DFT results

C diffusion in the fcc Cu matrix, away from grain boundaries by RPBE (remark: the same calculation in r2SCAN missed its lab check) => migration barrier of interstitial C 1.06 eV
C diffusion along the coincidence-site-lattice interface between Mo(110) and Ti-terminated TiN(111), near-coincidence 14:13 cell, rotated through 0.8°, TiN layer under 0.2% and -2.7% in-plane strain by RPBE (remark: the same calculation in r2SCAN missed its lab check; an idealized interface) => Em(C_i) along [-111] 2.25 eV, Em(C_i) along [1-12] 2.25 eV
carbon diffusion along the Σ5 (210)[001] symmetric tilt grain boundary in fcc iridium by PBEsol (remark: the same calculation in r2SCAN missed its lab check) => Em(C_i) along [001] 1.04 eV, Em(C_i) along [1-20] 1.46 eV
C diffusion along the coincidence interface of Cu(001) with TiN(001), near-coincidence 13:9 cell, rotated through 33.7°, TiN layer under 1.5% and 1.5% in-plane strain by PBEsol (remark: the same calculation in r2SCAN missed its lab check; an idealized interface) => Em(C_i) along [110] 1.18 eV, Em(C_i) along [-110] 1.18 eV